First-principles data

r²SCAN predicts that the titanium phosphide Ti₅P₂ (C2/c, no. 15) has an electron occupation of the 3d subshell per titanium atom of 3.0, a titanium 3d band centre (filled states only, Fermi level at zero) of -1.63 eV, an electron occupation of the 3p subshell per phosphorus atom of 3.8 and a phosphorus 3p band centre (filled states only, Fermi level at zero) of -4.47 eV.
r²SCAN predicts that BaCa2Cu2Ge2 (R-3m) has an electron occupation of the 5p subshell per barium atom of 6.0, a barium 5p band centre (filled states only, Fermi level at zero) of -13.80 eV, an electron occupation of the 3d subshell per copper atom of 9.8, a copper 3d band centre (filled states only, Fermi level at zero) of -2.83 eV, an electron occupation of the 4s subshell per germanium atom of 1.7 and a germanium 4s band centre (filled states only, Fermi level at zero) of -8.24 eV.
r²SCAN+rVV10 gives C₁₅H₁₀F₂N₂O₅ (Pc, no. 7) an electron occupation of the 2p subshell per nitrogen atom of 2.8, a band center ε_2p − E_VBM of occupied N states of -6.70 eV, an electron occupation of the 2p subshell per fluorine atom of 5.2 and a band center ε_2p − E_VBM of occupied F states of -6.06 eV.
r²SCAN gives the calcium magnesium molybdenum oxide CaMgMo₂O₈ (I-4m2, no. 119) an electron occupation of the 4d subshell per molybdenum atom of 3.4, a band center ε_4d − E_VBM of occupied Mo states of -3.54 eV, an electron occupation of the 2p subshell per oxygen atom of 4.9 and a band center ε_2p − E_VBM of occupied O states of -1.78 eV.
r²SCAN predicts that the Sc-Hf-Ru-Ir compound ScHfRuIr (F-43m, no. 216) has an electron occupation of the 5d subshell per iridium atom of 8.0 and an iridium 5d band centre (filled states only, Fermi level at zero) of -3.66 eV.
r²SCAN gives the Fe-Pt compound Fe₂Pt₅ (C2/c, no. 15) an electron occupation of the 3d subshell per iron atom of 6.4, an iron 3d band centre (filled states only, Fermi level at zero) of -3.79 eV, an electron occupation of the 5d subshell per platinum atom of 9.0 and a platinum 5d band centre (filled states only, Fermi level at zero) of -3.53 eV.
r²SCAN gives Zr4AlC3 (P63/mmc) an electron occupation of the 4d subshell per zirconium atom of 2.8, an electron occupation of the 3p subshell per aluminum atom of 2.2, an aluminum 3p band centre (filled states only, Fermi level at zero) of -1.85 eV, an electron occupation of the 2p subshell per carbon atom of 3.3 and a carbon 2p band centre (filled states only, Fermi level at zero) of -2.90 eV.
r²SCAN+rVV10 predicts that Ba4RhAg (C2/c) has an electron occupation of the 5p subshell per barium atom of 6.0, a barium 5p band centre (filled states only, Fermi level at zero) of -14.24 eV, an electron occupation of the 4d subshell per rhodium atom of 9.1, a rhodium 4d band centre (filled states only, Fermi level at zero) of -1.97 eV, an electron occupation of the 4d subshell per silver atom of 9.9 and a silver 4d band centre (filled states only, Fermi level at zero) of -5.01 eV.